Simulation summary

* In4La2PtLi in Pm: PBEsol density of states within about 0.4 eV of the Fermi energy 0.604 states/eV per atom
* (001)-oriented InNiO3 surface in Pnma, #62, thickness t = 10.2 Å: HSE06 (remark: doubtful: it includes the strain energy of another functional's geometry) surface energy per unit area 1.17 J m⁻²
* LaScNiP2 in P63mc, (10-10) surface, 3.5 Å film: PBEsol surface energy per unit area 1.64 J m⁻²
* (100)-oriented NiPd2 surface in I4/mmm, #139, thickness t = 6.8 Å: optB88-vdW density of states within about 0.2 eV of the Fermi energy 1.709 states/eV per atom, spin polarisation of the electronic states near the Fermi level -73.62 %, largest local magnetic moment (spin contribution) 0.956 μ_B
* InGaN2 in Cc, neutral Cu interstitial, 32-atom cell, from the pure elements: LDA (remark: doubtful: it includes the strain energy of another functional's geometry) E_form 3.61 eV
* (311)-oriented L12 CrPt3 surface in Pm-3m, #221, thickness t = 7.0 Å: vdW-DF-cx density of states within about 0.2 eV of the Fermi energy 1.246 states/eV per atom, spin polarisation of the electronic states near the Fermi level 45.33 %, largest local magnetic moment (spin contribution) 3.148 μ_B
* (100)-oriented La2Pd2Sn surface in P4/mbm, #127, thickness t = 3.9 Å: HSE06 electron work function 2.60 eV
* RhSbY in F-43m, #216: PBEsol formation energy per atom -0.95 eV per atom
* (010)-oriented Te2Zr surface in C2/m, #12, thickness t = 3.9 Å: r2SCAN+SOC electron affinity χ 4.52 eV
* pyrite-type GeN2: LMBJ computed widest band gap in the vicinity of the Fermi level 3.661 eV, computed energy gap between occupied and unoccupied states 3.661 eV
* Mg3TaPd4 in P4/mmm, (110) surface, 6.2 Å film: PBEsol surface energy per unit area 1.57 J m⁻²
* Ge3SiSn2 in P1, #1: BEEF-vdW computed energy gap between occupied and unoccupied states 0.000 eV
* Co2IrNi in P4/mmm, #123, Rh-for-Co substitution, 1/16 substitution: r²SCAN density of states within about 0.4 eV of the Fermi energy 0.856 states/eV per atom, spin polarisation of the electronic states near the Fermi level -37.13 %, net spin magnetic moment per cell 43.13 μ_B, largest local magnetic moment (spin contribution) 2.112 μ_B
* NiP2Y in I-4m2, #119, Te-for-P substitution, 1/18 substitution: GAM ΔE_sub 1.31 eV
* (001)-oriented O4SrTe surface in C2/c, #15, thickness t = 6.2 Å: HSE06 computed band gap 2.86 eV
* Pt2W in C2/m, #12: optB86b-vdW density of states within about 0.4 eV of the Fermi energy 0.523 states/eV per atom
* (110)-oriented AuLa3S6 surface in P-1, #2, thickness t = 14.2 Å: PBEsol+D3 (remark: doubtful: it includes the strain energy of another functional's geometry) surface energy per unit area 0.81 J m⁻²
* ordered Sc0.5In0.125Al0.375N in R3m, #160, Mg-for-Sc substitution (site 2 of 4), x_Mg = 8.33%: HSE06 computed widest band gap in the vicinity of the Fermi level 1.651 eV, computed energy gap between occupied and unoccupied states 0.000 eV
* (100)-oriented AlSiSrZn2 surface in I4mm, #107, thickness t = 10.6 Å: HSE06 density of states within about 0.2 eV of the Fermi energy 0.236 states/eV per atom
* LuMn2Ru2ScSi4 in C222, #21: optB88-vdW net magnetic moment μ 0.54 μB/atom
* Nb6Ni7, (10-11)-cut slab, thickness ~8 Å, Ti replacing the outermost Nb atoms: BEEF-vdW electron work function 4.29 eV
* ordered In0.625Ga0.375As in Pmm2, #25, S-for-As substitution (site 1 of 6), 1/16 substitution: SevenNet-0 (machine-learned potential) ΔE_sub -0.36 eV
* AlGaNP in P3m1, #156: PET-OMat-S (machine-learned potential) formation energy per atom -0.41 eV per atom
* (10-10)-oriented Fe3SiZr2 surface in P63/mmc, #194, thickness t = 8.5 Å: r²SCAN density of states within about 0.2 eV of the Fermi energy 0.662 states/eV per atom, spin polarisation of the electronic states near the Fermi level -12.94 %, largest local magnetic moment (spin contribution) 2.969 μ_B
* (010)-oriented AuLaSSrTe2 surface in Cmcm, #63, thickness t = 7.2 Å: HSE06 ionization potential (IP) 4.48 eV
* PZr in R3m, #160: HSE06 density of states within about 0.4 eV of the Fermi energy 0.204 states/eV per atom
* AsMnNi14 in P4/mmm, #123, neutral Ni vacancy defect (site 5 of 5), 32 atoms per supercell: r2SCAN+rVV10 density of states within about 0.4 eV of the Fermi energy 0.962 states/eV per atom, spin polarisation of the electronic states near the Fermi level -63.24 %, net spin magnetic moment per cell 24.46 μ_B, largest local magnetic moment (spin contribution) 3.718 μ_B
* Ag12InAl3 in P4/mmm, neutral Ag vacancy (site 2 of 5), 32-atom cell, from the pure elements: PBEsol E_form 0.97 eV
* ordered ZnSe0.375Te0.625 in P3m1, #156, Sb-for-Te substitution (site 5 of 5), 1/15 substitution: r2SCAN+rVV10 (remark: doubtful: it includes the strain energy of another functional's geometry) ΔE_sub 1.67 eV
* PtS5Se3Sn3 in Pm, #6, Cl-for-S substitution (site 1 of 5), 1/10 substitution: rVV10 computed widest band gap in the vicinity of the Fermi level 0.290 eV, computed energy gap between occupied and unoccupied states 0.000 eV
* (001)-oriented S3SnSr2 surface in C2/c, #15, thickness t = 15.9 Å: HSE06 computed band gap 2.57 eV
* BaCa2Ge3La3Sn3 in C2, #5: r2SCAN+D3(BJ) volume per atom 29.5 A^3/atom